## MgSSeZn (P1, No. 1), +2.4% biaxial strain in the (001) plane
B3LYP results
calculated smallest valence-to-conduction band gap at the same k-point: 3.194 eV

## CaClI (C2/m, No. 12), +3% uniaxial strain along [001], other dimensions held
HISS results
calculated bandgap: 5.79 eV

## CdKNaTe₂ (I-4m2, No. 119)
r²SCAN+D3(BJ) results
static εr: 13.5

## Ga₃InN₄ (R3m, No. 160), +1.5% shear strain between [1-100] and [11-20]
HSE06 results
remark: without LO-TO splitting
ω_max(Γ): 739 1/cm

## CdMgTe₃Zn (P1, No. 1)
PBEsol results
remark: without LO-TO splitting
ω_max(Γ): 255 1/cm

## CaTe₂Zn (P-31m, No. 162)
LDA results
remark: doubtful: the cell and its end members may not have kept one structure
mixing energy relative to CaTe and ZnTe in the P63/mmc structure: 98.72 meV atom⁻¹

## LaHTeS (Pm)
PBEsol results
transverse acoustic velocity vT in polycrystalline form: 1.716 km s⁻¹
θD from the mean sound velocity: 195.1 K

## Ag₂BaS₂Se₂Sn (C2, No. 5), -2% biaxial strain in the (001) plane
PET-OMat-S+D3(BJ) (machine-learned potential) results
mean atomic volume: 25.5 Å³/atom